{"compound": "Si(110), with one H on each top Si atom", "system": "reaction Mo(CO)6 → Mo(CO)5* + CO, 1.25 nm² cell", "method": "r2SCAN+rVV10", "remark": "this method missed its lab check on barriers", "activation barrier (from the adsorbed state) [eV]": 1.51, "transition-state energy (relative to the separated reactants) [eV]": 1.18}
{"compound": "clean TiN(100)", "system": "reaction MoCl5 → MoCl4* + Cl* at a full inhibitor layer of 2,2,6,6-tetramethyl-3,5-heptanedione (enol) (bound by Hthd → C11H19O2* + ½ H2; 1.7 per nm²), less one molecule per cell,, 1.78 nm² cell, gas at 10 Pa", "method": "transition-state theory on optB88-vdW//r2SCAN+rVV10", "remark": "not checked against measurements; its electronic state is in doubt; the product can fall back, so it assumes a further step that takes 1 s; with estimated vibrations", "log10 of the net rate per site in s⁻¹, ignoring competing reactions (250 °C)": -0.3, "log10 of the net rate per site in s⁻¹, ignoring competing reactions (400 °C)": -0.1, "log10 of the net rate per site in s⁻¹, ignoring competing reactions (550 °C)": 0.0}
{"compound": "bare (110) face of copper", "system": "reaction Ru(tmm)(CO)3 → Ru(CO)3* + tmm* (Ru(tmm)(CO)3 = tricarbonyl(trimethylenemethane)ruthenium), 1.08 nm² cell, gas at 10 Pa", "method": "transition-state theory on rev-vdW-DF2//r2SCAN+rVV10", "remark": "this method missed its lab check on sticking probabilities; a higher saddle may lie on the way; crowded by its periodic images; the adsorbed molecule has a nearly broken bond", "Arrhenius activation energy of the reaction from the adsorbed state (250 °C) [eV]": 0.33, "log10 of the rate constant of the reaction from the adsorbed state in s⁻¹ (250 °C)": 10.5, "log10 of the forward rate per site in s⁻¹, ignoring the reverse reaction (250 °C)": 4.2}
{"compound": "amorphous WO3 with 4.1 OH per nm² (a model of tungsten's native oxide)", "system": "reaction Ru(tmm)(CO)3 → Ru(tmm)(CO)2* + CO (Ru(tmm)(CO)3 = tricarbonyl(trimethylenemethane)ruthenium) at a full inhibitor layer of 3-hexyne (bound by hexyne + H* → C6H11*; 2.7 per nm²), 1.46 nm² cell", "method": "r2SCAN+rVV10", "remark": "not checked against measurements; one patch of a glass that a learned potential made", "reaction energy (from the separated reactants to the adsorbed products) [eV]": 1.27, "reaction energy (from the separated reactants to the separated products) [eV]": 1.38}
{"compound": "bare Co(0001)", "system": "reaction HfCp2Me2 → Hf(C5H5)2Me* + Me* (HfCp2Me2 = bis(cyclopentadienyl)dimethylhafnium), 0.84 nm² cell, gas at 10 Pa", "method": "transition-state theory on rev-vdW-DF2//r2SCAN+rVV10", "remark": "this method missed its lab check on sticking probabilities; an approximate top, which may be no true saddle; crowded by its periodic images; with estimated vibrations", "log10 of the rate constant of the reaction from the adsorbed state in s⁻¹ (250 °C)": 11.4}
{"compound": "bare (110) face of tungsten", "system": "MoCl5 adsorbed on a full inhibitor layer of pinacolborane (bound by HBpin → BC6H12O2* + ½ H2; 2.7 per nm²), less one molecule per cell,, 1.48 nm² cell", "method": "r2SCAN+rVV10", "shortest distance from the molecule's Cl to the surface's W [Å]": 2.43, "shortest distance from the molecule's Mo to the surface's W [Å]": 2.53, "height of the precursor's Mo above the undisturbed layer's top heavy atom [Å]": -3.2, "net Bader charge of the adsorbed molecule [e]": -2.05}
{"compound": "Ru(0001) + (2×2)-O_hcp at θ = 1/4", "system": "reaction [C6H6N]* + MoO2Cl2 → Cl* + [C6H6N]MoO2Cl* at a full inhibitor layer of aniline (bound by aniline → C6H6N* + ½ H2; 4.0 per nm²), 1.76 nm² cell", "method": "optB88-vdW//r2SCAN+rVV10", "remark": "not checked against measurements; from a constrained structure, not a true saddle", "transition-state energy (relative to the separated reactants) [eV]": 0.62, "activation barrier (from the adsorbed state) [eV]": 1.39}
{"compound": "amorphous HfO2 with 6.7 OH per 100 Å² of surface", "system": "reaction O-H* + Hf(NMe2)4 → O-Hf(NMe2)3* + HNMe2 (Hf(NMe2)4 = tetrakis(dimethylamido)hafnium) at a full inhibitor layer of phenylphosphonic acid (bound by PhPO3H2 + OH* → PC6H5O3* + H* + H2O; 3.3 per nm²), less one molecule per cell,, 1.19 nm² cell", "method": "HSE06-D3(BJ)//r2SCAN+rVV10", "remark": "not checked against measurements; one patch of a glass that a learned potential made", "transition-state energy (relative to the separated reactants) [eV]": -0.48, "activation barrier (from the adsorbed state) [eV]": 0.64, "shift of the transition-state energy by the inhibitor (inhibited less uninhibited surface, each at its best site) [eV]": 1.57, "reaction energy (from the separated reactants to the adsorbed products) [eV]": -1.40, "reaction energy (from the separated reactants to the separated products) [eV]": -2.49}
{"compound": "dried a-SiO2 with strained, exposed Si sites and 1.4 free OH/nm²", "system": "bis(ethylcyclopentadienyl)ruthenium adsorbed on a full inhibitor layer of aniline (bound by aniline → C6H6N* + H*; 1.4 per nm²), 1.45 nm² cell", "method": "transition-state theory on HSE06-D3(BJ)//r2SCAN+rVV10", "remark": "not checked against measurements; one patch of a glass that a learned potential made; the slab has a lower form; with estimated vibrations", "Arrhenius activation energy of molecular desorption (250 °C) [eV]": 0.94, "log10 of the rate constant of molecular desorption in s⁻¹ (150 °C)": 7.0, "log10 of the rate constant of molecular desorption in s⁻¹ (250 °C)": 9.1, "log10 of the rate constant of molecular desorption in s⁻¹ (350 °C)": 10.6}
{"compound": "Mo native oxide, modeled as a-MoO3 with 4.1 OH/nm²", "system": "reaction Ru(EtCp)2 → C14H17Ru* + H* (by C-H scission; Ru(EtCp)2 = bis(ethylcyclopentadienyl)ruthenium) at a full inhibitor layer of 3-hexyne (bound by hexyne + H* → C6H11*; 2.7 per nm²), 1.46 nm² cell, gas at 10 Pa", "method": "transition-state theory on HSE06-D3(BJ)//r2SCAN+rVV10", "remark": "not checked against measurements; a higher saddle may lie on the way; no saddle was found; one patch of a glass that a learned potential made; the product can fall back, so it assumes a further step that takes 1 s; the products lie above the transition state; with estimated vibrations", "log10 of the net rate per site in s⁻¹, ignoring competing reactions (150 °C)": -10.6, "log10 of the net rate per site in s⁻¹, ignoring competing reactions (250 °C)": -11.2, "log10 of the net rate per site in s⁻¹, ignoring competing reactions (350 °C)": -11.7}